DFT results

Compound, Symmetry, Case, Method, Remark, Maximum zone-center phonon frequency (no LO-TO splitting) [cm^-1]
Ga4PSb3, "P-43m, no. 215", -1.5% uniaxial strain parallel to [111], DFT-r2SCAN, without LO-TO splitting, 319